Computed values

| crystal | symmetry | system | method | remark | result |
|---|---|---|---|---|---|
| In-Ga-O in the amorphous phase (In:Ga at. ratio 1:5) | - | Ga atom (bonded to 4 O at 1.83 to 1.86 Å) (the 3rd highest in coupling of 3 such), defect-free quenched configuration #3 | LAK on r²SCAN geometries | such values missed their lab check; a learned potential made the glass | NQCC C_Q for Ga-71 8.2 MHz |
| BF3 adsorbed on chlorinated rutile TiO2(110), with 2.6 terminal Cl and 2.6 bridging Cl per nm² | - | coverage 0.87 per nm², intact | rev-vdW-DF2//r²SCAN+rVV10 | not checked against measurements; depends on the slab's thickness | ΔE_ads (negative means binding) -0.55 eV |
| α-cristobalite SiO2(101) with 4.9 single silanols per nm² | - | band of the Si-O stretch of OH bonded to Si (mixed with the motion of the slab's own bonds; bend of OH bonded to Si; the higher in wavenumber of 2 such; 2 modes per cell) at the reacting site before the step O-MoCl4* + SiH4 → O-MoHCl3* + SiH3Cl (earlier: MoCl5 binds at O-H and loses Cl as HCl), 1.6 nm² cell | rev-vdW-DF2 | not checked against measurements | infrared intensity per cell for polarization perpendicular to the surface 12 km/mol |
| GaN(10-10), with one NH2 on each top Ga and one H on each top N | - | etch step *NH + HBr(g) → Br (held as an anion, near the surface but with no covalent bond to it) + *NH-H (HBr splitting its H-Br bond), 0.99 nm² cell | rev-vdW-DF2//r²SCAN+rVV10 | not checked against measurements; a barrierless path may exist; a higher saddle may lie on the way; a lower path may exist; the saddle covers only a later part of the step; the saddle may be that of another motion | ETS (relative to separated reactants) 0.58 eV; overall energy barrier (largest rise from any state to a later one) 2.16 eV |
| reaction MoH2Cp2* + H* → MoH2(Cp)* + CpH* on Si-terminated Mo5Si3(110) | - | - | RPBE//rev-vdW-DF2 | this method puts whole depositions too far uphill | reaction energy with each species adsorbed separately -1.75 eV |
| Ag at the Σ9 symmetric tilt GB in fcc Cu with boundary plane (114) and tilt axis [1-10] | - | number of solute atoms per unit GB area = 0.92 nm⁻² | PBEsol | the same calculation in r2SCAN missed its lab check; a lower structure may exist | minimum segregation energy over all sites, relative to the most stable bulk Cu site (negative if bound) -0.48 eV |
| IGZO (InGaZnO4) | P2/m | Li(Zn)-Zn(Ga), Ga and Zn ordered in rows, charge -1, spin 1/2, about C1 symmetry, nucleus: Zn with 4 O at 1.97 to 1.99 Å, 1.97 Å from the atom with the most spin | r²SCAN on HSE06 geometries | the isotropic part lacks core polarization | ⁶⁷Zn Fermi contact parameter a -20.1 MHz; axial hyperfine parameter b(⁶⁷Zn) (where A∥ = a + 2b) -1.60 MHz |
| hydroxylated monoclinic ZrO2(001), with 7.5 bridging OH per nm² | - | reaction O-Ta(NMe2)4* + H2O → O-Ta(NMe2)3(OH)* + HNMe2 (co-reactant's ligand exchange; following O-H* + Ta(NMe2)5 → O-Ta(NMe2)4* + HNMe2; the grafted Ta is bonded to two O of the surface), 1.07 nm² cell | r²SCAN+rVV10 | the saddle covers only a later part of the step | saddle-point distance R(Ta···N) of the bond broken in the reaction 2.67 Å; TS imaginary frequency (lower bound) 398 cm^-1 |
| Ga-Zn-O in the amorphous phase (Ga:Zn at. ratio 5:1) | - | O atom (bonded to 4 Ga; to 3 Ga without the defect; 3.95 Å from the defect) at an O vacancy holding one H (charge -1; as H on metal; the missing O was bonded to 3 Ga; nearest metals Ga at 1.9 Å, Ga at 2.0 Å, Ga at 2.5 Å, Ga at 2.9 Å and Zn at 3.0 Å) | HSE06 on r²SCAN geometries | such values missed their lab check; a learned potential made the glass; metals trap two of the electrons; includes a lasting rearrangement of the glass; the sign means little, as η is near 1 | ¹⁷O C_Q 2.72 MHz |
| perovskite SrZrO3 with 1 Bi for Sr and 1 Na for Sr in 8 formula units | - | lowest arrangement found, stress-free, space group P1, pseudocubic axes a ≤ b ≤ c | PBEsol | not checked against measurements; functionals give different space groups; includes local shifts around the defects | mean Zr polar displacement along the a axis 0.020 Å; average polar displacement of Zr along b 0.022 Å; average Zr polar off-centering along c 0.021 Å |
| decomposition of H2O* to OH* + H* on the (10-15) surface of ruthenium precovered with ethylbenzene at 1.8 molecules per square nanometer | - | 1.69 nm² cell, PhEt: ethylbenzene | harmonic transition-state theory on rev-vdW-DF2 | this method missed its lab check on clean surfaces' barriers; any barrier to entering the layer is left out | log10 γ (reaction probability per gas-phase collision with the surface, no blocking by the layer, 300 °C) -2.0 |
| WOF4(g) + 2 Al(CH3)3(g) → W(s) + 2 Al(CH3)F2(g) + CO(g) + 3 CH4(g) | - | - | RPBE//rev-vdW-DF2 | this method missed its lab check, putting depositions too far uphill | reaction energy (electronic) -3.17 eV; reaction Gibbs energy at 200 °C with all gaseous species at partial pressures of 1 bar -4.84 eV; reaction Gibbs energy at 300 °C with all gaseous species at partial pressures of 1 bar -5.18 eV; reaction Gibbs energy at 400 °C with all gaseous species at partial pressures of 1 bar -5.51 eV |
| SiH3SiHSiH3(ads) → SiH3SiH(ads) + SiH3(ads) on mixed-terminated (Si/Ti) Ti5Si3(0001) | - | - | rev-vdW-DF2 | this method missed its lab check; the program warned about an electronic state; the barrier may be far too high, as the top wasn't joined to the reactant; no saddle, as the path falls straight to the products | E_max(proposed path) − E(adsorbed reactant) 0.39 eV |
| reaction Al(N(CH3)2)3Cl* → Al(N(CH3)2)3* + Cl* on Al-terminated D023-ZrAl3(110) | - | - | r²SCAN+rVV10//rev-vdW-DF2 | this method puts whole depositions too far uphill | reaction energy with each species adsorbed separately -0.39 eV |
| GaN (hexagonal, P63mc) with 2.78% Sn occupancy on the N site (1.2×10²¹ cm⁻³) | - | non-SOC calculation, ordered array of neutral impurities, host at its undoped r2SCAN lattice constants | HSE06 on r²SCAN geometries | not checked against measurements | calculated mean energy of the second-lowest majority-spin Sn p level in the gap (above the valence band edge) 1.41 eV; calculated bottom of the second-lowest majority-spin Sn p level in the gap (above the valence band edge) 1.35 eV; calculated top of the second-lowest majority-spin Sn p level in the gap (above the valence band edge) 1.43 eV; filling of the second-lowest majority-spin Sn p level in the gap 100 %; share on Sn of the second-lowest majority-spin Sn p level in the gap 35 % |
| Ta4N3 | I4/mmm | Al(N) defect, B1-derived structure with ordered vacancies, energetically preferred inequivalent site | RPBE on r²SCAN geometries | not checked against measurements | Al impurity formation energy, referenced to bulk Al and N2 6.81 eV |
| Si vacancy with added H near the interface of pseudomorphic Si0.5Ge0.5 on Si(001) | - | 3.4 Å on the silicon side of interface no. 1 | HISS | one site in one model; shallow levels aren't counted | energetically favoured charge state with EF at the top of the Si0.5Ge0.5 valence band 0.00 e; stable charge state for the Fermi level at the Si0.5Ge0.5 conduction band minimum -2 e |
| V_Si near the interface of coherently strained Si on Si0.75Ge0.25(001) | - | 7.4 Å on the Si side of interface 1, site bonded to 4 Si atoms | HSE06 | one site in one model; this method missed its lab check | energy of the 0/-1 transition level relative to the valence-band edge of Si0.75Ge0.25 0.53 eV; thermodynamic transition level (0/-1), energy below the conduction band edge of Si0.75Ge0.25 0.48 eV; Et − Ev (0/-1), Si 0.69 eV; Ec − E(0/-1), Si 0.29 eV; energy of the -1/-2 transition level relative to the valence-band edge of Si0.75Ge0.25 0.77 eV; thermodynamic transition level (-1/-2), energy below the conduction band edge of Si0.75Ge0.25 0.24 eV |
| hydroxylated α-Al2O3(0001) with a bridging OH density of 15.3 nm⁻² | - | band of the bend of CH bonded to two C and Ru (mixed with the wag of CH2 bonded to two C; the 3rd highest in wavenumber of 7 such; one mode per cell) at the reacting site after the step Ru(chd)(CO)3 → Ru(chd)(CO)2* + CO (chd = 1,3-cyclohexadiene), 1.4 nm² surface cell | r²SCAN+rVV10 | not checked against measurements; the product may have lower forms | infrared intensity per cell for polarization perpendicular to the surface 0.4 km/mol |
| NH2/NH-terminated β-Si3N4(0001) with 6.0 NH2 nm⁻² and 6.0 NH nm⁻² | - | N atom (in Cl3H3N2W; bonded to H, N and W) of the adsorbed product of the step N-WCl4* + N2H4 → N-WCl3(NHNH2)* + HCl (earlier: WCl5 binds at N-H and loses Cl as HCl), adsorbed at a surface density of 0.67 × 10¹⁴ per cm² | r²SCAN+rVV10 | the product may have lower forms | length of the N–H bond 1.01 Å; d(N–N) 1.43 Å; length of the N–W bond 1.95 Å; vertical position with respect to the top non-H surface atom prior to adsorption 2.5 Å |
| glassy Ga2O3 | - | Ga atom (bonded to 4 O; 3.11 Å from the defect) at an O vacancy holding one H (charge -1; as H on metal; the missing O was bonded to 3 Ga; nearest metals Ga at 1.4 Å, Ga at 1.7 Å, Ga at 2.1 Å, Ga at 3.1 Å and Ga at 3.5 Å) | HSE06 on r²SCAN geometries | such values missed their lab check; a learned potential made the glass; metals trap two of the electrons | NQCC C_Q for Ga-71 -10.9 MHz |
| attack of aqueous F⁻ that breaks the Si–Si bond of the SiGe cluster model SiF3-Si(SiH3)2GeH3 | - | 3 added explicit waters, c(etchant) = 1 mol/L, along the associative path | ωB97M-V/C-PCM//B3LYP-D4 | this method missed its lab check; no saddle was found, so a constrained structure stands in for it | ΔG_TS1 relative to the sum of the isolated reactants (Si–F bond making, T = 25 °C) 33.9 kJ/mol |
| the gas-phase dissociative ionization e⁻ + Hf(OMe)3(OSiMe3) → Hf(OMe)2(OSiMe3)⁺ (rearranged) + OCH3 + 2 e⁻ | - | - | r²SCAN-D4//ωB97X-D3(BJ) | not checked against measurements | 0 K thermochemical limit for the reaction 10.51 eV |
| substitutional Th at the Σ9 (221)[1-10] symmetric tilt grain boundary of fcc Ir | - | 0 K tensile test normal to the grain boundary with no lateral cell relaxation, one Th atom for every 0.45 nm² of boundary, 76-site bicrystal model measuring 5.4 Å in its narrowest direction with a boundary every 13 Å | r²SCAN | a rearranged structure's, as it gave way in part first, so it may depend much on the loading steps | mean lateral stress at the peak normal stress (tension positive) 13.3 GPa; in-plane shear stress on the boundary at peak normal stress 0.0 GPa |
| the aqueous cleavage of the Si-O bond of Si(OSiH3)2(CH3)-OSiH3 (a cluster model of a low-k organosilicate) by H3PO4 with H3O⁺ | - | 3 further explicit waters, etchant at 1 mol/L, its parts already together, direct path with no adduct | r²SCAN-D4/SMD//B3LYP-D4 | this method missed its lab check | Gibbs free energy of association of the separated reactants into the reactant complex at 25 °C 29.0 kJ/mol; relative free energy of the TS (Si-O formation, Si-O cleavage and 2 H transfers, separated reactants = 0, 25 °C) 81.1 kJ/mol; ΔGPC relative to isolated reactants (T = 25 °C) 37.0 kJ/mol |
| the intermediate in the aqueous cleavage of the In-N bond of InF2(H2O)-NHIn(OH)2(H2O) (a cluster model of InN) by F⁻ | - | 3 further explicit waters, etchant at 1 mol/L, a path on which the metal first binds the new group; at this point: with the bond whole and a new group other than water on the metal | ωB97M-V/SMD//B3LYP-D4 | - | Wiberg bond index of the In–N bond to the leaving group 0.43; IAO atomic charge at the In centre 1.60 e; net atomic charge of the leaving N from IAO population analysis -1.01 e |
| amorphous-state HfOF2 | - | reaction Hf* + 4 F* + 3 H2(g) → Hf vacancy + HfH3F(g) + 3 HF(g) at a top Hf atom (originally bonded to 6 F), 1.39 nm² supercell | RPBE//r²SCAN+rVV10 | r2SCAN+rVV10 missed its lab check on which materials etch; one site of one small amorphous model | overall reaction energy, normalized per atom removed 7.25 eV |
| SrTiO3 with an amorphous structure | - | reaction Ti-O + H2 → Ti-H + H-O of one molecule with one Ti-O bond, attack on Ti in one TiO5 unit, breaking a representative 1.99 Å bond to O with 2 Ti and 2 Sr neighbors at 86°, 97° and 101° to that bond | r²SCAN+rVV10 | barely checked against measurements; a learned potential made the glass; other bonds change too; probably about 0.2 eV too low, to judge by coupled cluster on molecules; the search is unsure in glasses with a metal; reducing the cations instead may be far more favourable; includes the molecule's move from another atom, where it may react more easily | activation energy Ea from the lowest-energy pre-reaction state at the bond 1.26 eV |
| AB-type thermal ALD of TiSi (A = TiCl4, B = SiH2I2) on Si-terminated TiSi(210) (lattice constants b < c < a) | - | doses: 10 Pa for 2 s then 100 Pa for 10 s, with 5 s purges | a mean-field microkinetic model on rev-vdW-DF2 (worse than guessing on published processes) | this model missed its lab check; some by-products' volatility is assumed; no growth of TiSi; that may be false, as this functional puts deposition too far uphill | net growth per cycle (GPC) of Si at 100 °C 0.00 atoms/nm²; net growth per cycle (GPC) of Ti at 100 °C 0.00 atoms/nm²; net growth per cycle (GPC) of Si at 200 °C 0.00 atoms/nm²; net growth per cycle (GPC) of Ti at 200 °C 0.00 atoms/nm²; net growth per cycle (GPC) of Si at 300 °C 0.0063 atoms/nm²; net growth per cycle (GPC) of Ti at 300 °C 0.00 atoms/nm² |
| Si in place of Hf at the 180° domain wall on (010) in polar orthorhombic (Pca21) Hf0.5Zr0.5O2 | - | with the tetragonal pattern kept and the polar layers in register, cations ordered in planes that alternate along c, at -1% biaxial strain across the polar axis, charge 0, defect at (0, 0, 0) of the non-polar parent's cell, one defect per 53 Å² of wall | HSE06 on r²SCAN+rVV10 geometries | not checked against measurements; the wall slides freely from some places; the wall is held partway through a step, so it depends on the defects' spacing | defect binding energy at the domain wall, where positive values favour binding 0.899 eV |
| missing O atom with N added, near the boundary of amorphous SiO2 on amorphous InGaZnO4 | - | z = 6.4 Å into amorphous InGaZnO4, with z = 0 at interface 1 | r²SCAN | one site in one model; shallow levels aren't counted; the defect moves or rebonds away from this site; includes a wider rearrangement of the stack; a more oxidized form may be more stable | preferred charge state for a Fermi level at the valence band top of amorphous InGaZnO4 5 e |
| HZO (HfZrO4) | Pc | Y(Hf) defect, polar orthorhombic phase, Hf and Zr in alternate (001) planes, charge +1, spin 1, about C1 symmetry, nucleus: O with 1 Hf at 2.01 Å, 1 Zr at 2.13 Å and 1 Y at 2.40 Å, 2.36 Å from the atom with the most spin | r²SCAN on HSE06 geometries | a lower, rearranged state exists; the defect's images may have set the spin's place; in a test radical the isotropic part was over 25% off the all-electron value | isotropic hyperfine interaction with the oxygen-17 nucleus -25.1 MHz; ¹⁷O dipolar hyperfine coupling T (A∥ = a_iso + 2T) -25.3 MHz |